First-principles data

PBEsol gives KAlTe2 in C2/c a compression modulus of 14 GPa.